DFT results

DFT-HSE06 run on indium arsenide, interstitial Ar (Arᵢ) finished: nearest-neighbor Ar-In distance (charge state 0) = 2.81 Å